Simulation summary

According to PBEsol ΔSCF on r²SCAN+rVV10 geometries, a Hf atom (bonded to 4 F, and to 3 O of the surface) of intact adsorbed HfF4 on amorphous HfO2 with 6.7 OH per nm² (coverage 0.84 per nm²) (remark: its lab check passed, but had no case like this; one small patch, and a learned potential made the glass; less sure for a transition metal in a compound) has a XPS chemical shift of Hf 4f7/2 from the substrate component of 1.34 eV.